DFT results

DFT (PBEsol) predicts that rocksalt lanthanum monophosphide (Fm-3m, no. 225) ((001) in-plane biaxial strain of +3%, no out-of-plane cell relaxation) has an average nearest-neighbour interatomic distance of 2.990 Å, a shortest center-to-vertex distance in the La coordination polyhedron of 2.990 Å and a longest La bond length in the first coordination shell of 3.080 Å.

DFT (PBEsol) predicts that WCrO4 (P-421m) (+3% biaxial strain in the (110) plane, other dimensions held) has an average nearest-neighbour interatomic distance of 1.942 Å, a shortest center-to-vertex distance in the O coordination polyhedron of 1.905 Å and a longest O bond length in the first coordination shell of 2.120 Å.

DFT (PBE) predicts that MgMnGe (P4/nmm, no. 129) (uniaxially strained by -2.25% along [001], zero transverse strain) has an average nearest-neighbour interatomic distance of 2.560 Å, a shortest center-to-vertex distance in the Mn coordination polyhedron of 2.475 Å and a longest Mn bond length in the first coordination shell of 2.860 Å.

DFT-LDA predicts that a sheet of WMoSe4 has an average nearest-neighbour interatomic distance of 2.508 Å, a z_max − z_min of the atomic positions of 3.330 Å, a unit cell dimension a of 3.252 Å, a b-axis lattice constant of 5.633 Å and a mean distance between the selenium site and the 3 closest atoms of 2.509 Å.

DFT (PBEsol) gives Li2Sn2C3 (R3m) (+1.6% biaxial strain in the (0001) plane, other dimensions held) an average nearest-neighbour interatomic distance of 2.174 Å, a shortest center-to-vertex distance in the Li coordination polyhedron of 2.166 Å and a longest Li bond length in the first coordination shell of 2.480 Å.

r2SCAN meta-GGA gives epsilon-Fe2N-type tungsten semicarbide ((0001) in-plane biaxial strain of -2.25%, no out-of-plane cell relaxation) an average nearest-neighbour interatomic distance of 2.070 Å, a shortest center-to-vertex distance in the W coordination polyhedron of 2.065 Å and a longest W bond length in the first coordination shell of 2.089 Å.

DFT (PBE) predicts that Ga5P2As2Sb (R3m, no. 160) (lattice parameters set to In5P2As2Sb values) has an average nearest-neighbour interatomic distance of 2.622 Å and a mean distance between the gallium site and the 4 closest atoms of 2.681 Å.

DFT (PBEsol) predicts that a two-dimensional (2D) nanosheet of VNi3Te8 (biaxial strain ε_∥ = +0.75%) has an average nearest-neighbour interatomic distance of 2.551 Å, a z_max − z_min of the atomic positions of 3.302 Å, a shortest center-to-vertex distance in the Ni coordination polyhedron of 2.517 Å and a longest Ni bond length in the first coordination shell of 2.576 Å.

DFT (PBEsol) predicts that zinc metagermanate (ZnGeO3) (R32, no. 155) (lattice parameters set to ZnSiO3 values) has an average nearest-neighbour interatomic distance of 1.872 Å and a mean distance between the germanium site and the 6 closest atoms of 1.875 Å.

DFT (PBEsol) gives Ga3AlN4 (P-43m, no. 215) (uniaxially strained by +1% along [111], zero transverse strain) an average nearest-neighbour interatomic distance of 1.920 Å, a shortest center-to-vertex distance in the Ga coordination polyhedron of 1.952 Å and a longest Ga bond length in the first coordination shell of 1.959 Å.

DFT (PBEsol) gives a two-dimensional (2D) nanosheet of niobium(IV) selenide (NbSe2) (biaxial strain ε_∥ = +2.4%) an average nearest-neighbour interatomic distance of 2.607 Å, a z_max − z_min of the atomic positions of 3.290 Å, a shortest center-to-vertex distance in the Nb coordination polyhedron of 2.607 Å and a longest Nb bond length in the first coordination shell of 2.607 Å.

DFT (PBE) gives YbPbTe2 (R-3m, no. 166) (lattice parameters set to EuPbTe2 values) an average nearest-neighbour interatomic distance of 3.268 Å and a mean distance between the ytterbium site and the 6 closest atoms of 3.245 Å.